formula & space group & case & theory & electron affinity [eV] \\
\hline
monoclinic PtHgCl6 & #12 & two-dimensional (2D) nanosheet, 3-layer & HISS & 5.1 \\